Simulation summary

B_Si at the (011) twin boundary in C54 TiSi2, 1 solute atom per 1.13 nm², axes chosen with a < b < c by DFT (PBEsol) (remark: not checked against measurements) → energy of the solute at its most stable segregation site minus that on a substitutional site in bulk TiSi2 -0.54 eV
amorphous indium gallium zinc oxide with an atomic ratio of In:Ga:Zn = 1:1:2, H atom (neighbours Ga at 1.60 Å (which has 3 O), Ga at 1.82 Å (4 O), Zn at 2.24 Å (4 O); nearest O at 2.47 and 2.74 Å) at an O vacancy holding one H (charge +1; as H on metal; the missing O was bonded to 2 Ga and 1 Zn; nearest metals Ga at 1.7 Å, Ga at 1.9 Å, Zn at 2.0 Å, In at 3.2 Å and Zn at 3.4 Å) by r2SCAN meta-GGA (remark: such values missed their lab check, which had only other elements; a learned potential made the glass) → C_Q(²H) 0.083 MHz, EFG asymmetry parameter η 0.32
cubic Ir (space group Fm-3m, #225), step edge parallel to [010] between (100) terraces, unreconstructed monatomic step, vicinal (701) surface, terrace width 13.4 Å, Ir atom with coordination number 6 (cutoff 3.25 Å) by DFT (PBEsol) → outward displacement from the bulk position normal to the vicinal surface -0.17 angstrom, average change from bulk in the lengths of bonds to neighboring atoms -3.4 %, mean energy of the filled d states (EF set to zero) -2.72 eV
bare a-InGaZnO4 surface, C atom (bonded to 2 H and 2 C; one of 2 alike) of intact adsorbed Ru(EtCp)2, adsorbed at an areal density of 0.86/nm² by HSE06 ΔSCF on r2SCAN+rVV10 geometries (remark: not checked against measurements; one small patch, and a learned potential made the glass; a bond of the surface opens) → core-level C 1s binding-energy shift (relative to C bonded to 2 H and 2 C in gaseous Ru(EtCp)2) 1.21 eV
O at the Σ9 (114)[1-10] symmetric tilt grain boundary in fcc Cu, one solute atom per 1.08 nm² by DFT (PBEsol) (remark: only its sign in r2SCAN was checked against measurements) → Rice-Wang strengthening energy per solute atom (positive = strengthening, negative = embrittling), solute in its most stable site on either fracture surface -1.56 eV
adsorbate-free InAs(110), reaction Te (adatom) + As (top layer) → Te (top layer) + As (adatom) (an adatom's exchange into the top layer), 1.57 nm² surface cell by HSE06-D3(BJ)//r2SCAN+rVV10 (remark: not checked against measurements; a lower path may exist) → activation barrier 1.21 eV, activation energy for the back reaction 0.79 eV
exit-channel complex of the gas-phase TiF4 + AlH3 → TiHF3 + AlH2F ligand exchange, multiplicity = 1 by r2SCAN-D4//ωB97X-D3(BJ) (remark: not checked against measurements) → enthalpy relative to the separated reactants at 298 K -98.1 kJ mol⁻¹
GaP, V_P, lowest-energy configuration for each charge state by HSE06 hybrid DFT (remark: not checked against measurements) → (+1/-1) charge transition level above the VBM at -1.5% hydrostatic volume change 1.112 eV, (+1/-1) charge transition level above the VBM at +1.5% hydrostatic volume change 1.231 eV, Ev-referenced +1/-1 charge-state transition energy at -2% biaxial strain in the (001) plane, most favourable orientation 0.830 eV, Ev-referenced +1/-1 charge-state transition energy at +2% biaxial strain in the (001) plane, most favourable orientation 1.054 eV, thermodynamic transition level (+1/-1) relative to the valence band maximum, uniaxial stress along [110] giving -1% strain, energetically preferred orientation 1.071 eV, thermodynamic transition level (+1/-1) relative to the valence band maximum, uniaxial stress along [110] giving +1% strain, energetically preferred orientation 1.150 eV
reaction Mo(CO)4(NH3)(g) → Mo(CO)3(NH3)(g) + CO(g) by PBE0-D3(BJ)//ωB97X-D3(BJ) (remark: not checked against measurements) → BDE at 0 K 1.66 eV
near-interface N dangling bond back-bonded to two Si for Si4O5N2 on Si(001), 4.6 Å into the amorphous Si4O5N2 from interface 2, total charge 0, reaction: N• + H2 → N-H + H by r2SCAN meta-GGA (remark: one path at one site in one model; only H's modes are counted; not checked against measurements) → ZPE(TS) − ZPE(initial state), H isotope -0.091 eV, ZPE correction to Ea,fwd with D in place of H -0.064 eV, ΔZPE of the reverse barrier with hydrogen -0.035 eV, ZPE(transition state) − ZPE(final state) for deuterium -0.025 eV, reaction ZPE change, products minus reactants, with ¹H -0.056 eV, ZPE correction to the reaction energy (D) -0.039 eV
P2 adsorbed on Ni/Si-terminated NiSi(111) by RPBE//rev-vdW-DF2 (remark: the same calculation in rev-vdW-DF2 missed its lab check) → formation energy with PH3(g) and H2(g) as reference states -1.17 eV
gas-phase reaction W(NtBu)2(NEt2)2 → W(NtBu)2(NEt2) + NEt2 by ωB97M-V//PBE0-D3(BJ) (remark: not checked against measurements) → bond-breaking enthalpy at 298 K 348.3 kJ mol⁻¹, reaction Gibbs energy, ΔrG, at T = 298 K and p = 1 bar 285 kJ mol⁻¹, reaction Gibbs energy, ΔrG, at T = 500 K and p = 1 bar 240 kJ mol⁻¹, reaction Gibbs energy, ΔrG, at T = 700 K and p = 1 bar 196 kJ mol⁻¹